Task: estimate the r2SCAN+rVV10 with HSE06 band edges result for R-3m Pt3Te4(0001) on Fm-3m NaH(100) (remark: this method failed a lab check: a barrier's change between two metals on one substrate).
Answer: n-type barrier height 4.03 eV and p-type barrier height 0.862 eV

Task: estimate the r2SCAN with HSE06 band edges result for Y3Ge5 on top of BeTe(110) (remark: this method failed a lab check: a barrier's change between two contacts on one III–V crystal; this method failed a lab check: a barrier's change between two nitrides or other such compounds on Si or Ge).
Answer: n-type barrier height 1.57 eV and p-type barrier height 0.835 eV

Q: What does r2SCAN+rVV10 with HSE06 band edges give for TaN(10-11) (P-62m)/cubic ZrO2(110) (remark: this method failed a lab check: a barrier's change between two metals on one substrate)?
A: The n-type barrier height is 1.14 eV and the p-type barrier height is 3.85 eV.

Q: What does r2SCAN+rVV10 with HSE06 band edges give for I4/mcm W5Si3(110) on F-43m CuI(110) (remark: this method failed a lab check: a barrier's change between two metals on one substrate)?
A: The n-type barrier height is 1.45 eV and the p-type barrier height is 1.10 eV.

Task: estimate the r2SCAN+rVV10 with HSE06 band edges result for cubic LaPb3(100)/cubic Li3Sb(110) (remark: this method failed a lab check: a barrier's change between two metals on one substrate).
Answer: n-type barrier height 0.233 eV and p-type barrier height 0.795 eV

Task: estimate the r2SCAN+rVV10 with HSE06 band edges result for cubic PrCd(110)/cubic Si(110) (remark: this method failed a lab check: a barrier's change between two metals on one substrate; 4f levels left out).
Answer: n-type barrier height 0.473 eV and p-type barrier height 0.643 eV

Q: What does r2SCAN with HSE06 band edges give for Mo on top of GaP(110) (remark: this method failed a lab check: a barrier's change between two contacts on one III–V crystal; this method failed a lab check: a barrier's change between two nitrides or other such compounds on Si or Ge)?
A: The n-type barrier height is 0.955 eV and the p-type barrier height is 1.28 eV.
In experiments on Mo on GaP, the Schottky barrier for electrons is 1.13 eV (300 K, n-type; average where reported values spread).

Q: What does r2SCAN+rVV10 with HSE06 band edges give for cubic Ti3AlC(110)/rhombohedral Al2O3(0001) (remark: this method failed a lab check: a barrier's change between two metals on one substrate)?
A: The n-type barrier height is 3.00 eV and the p-type barrier height is 5.20 eV.

Q: What does r2SCAN+rVV10 with HSE06 band edges give for monoclinic CuAl(10-1)/orthorhombic Sr2Si(010) (remark: this method failed a lab check: a barrier's change between two metals on one substrate)?
A: The n-type barrier height is 0.143 eV and the p-type barrier height is 0.649 eV.

Task: estimate the r2SCAN with HSE06 band edges result for TiGe2 on AlP(001) (remark: this method failed a lab check: a barrier's change between two contacts on one III–V crystal; this method failed a lab check: a barrier's change between two nitrides or other such compounds on Si or Ge).
Answer: n-type barrier height 0.441 eV and p-type barrier height 1.82 eV

Q: What does r2SCAN with HSE06 band edges give for Re on Ga2AsSb(110) (remark: this method failed a lab check: a barrier's change between two contacts on one III–V crystal; this method failed a lab check: a barrier's change between two nitrides or other such compounds on Si or Ge)?
A: The n-type barrier height is 0.0210 eV and the p-type barrier height is 0.391 eV.

Q: What does r2SCAN+rVV10 with HSE06 band edges give for cubic HoRh(110)/cubic BAs(110) (remark: this method failed a lab check: a barrier's change between two metals on one substrate; 4f levels left out)?
A: The n-type barrier height is 0.958 eV and the p-type barrier height is 0.796 eV.